{"formula": "Zn2La", "sg": "P6/mmm", "xc": "r²SCAN", "remark": "without LO-TO splitting", "highest zone-center phonon frequency [cm-1]": 166}
{"formula": "Sn2PtSc", "sg": "P4/mmm", "xc": "MACE-MPA-0 (machine-learned potential)", "remark": "without LO-TO splitting", "highest zone-center phonon frequency [cm-1]": 199}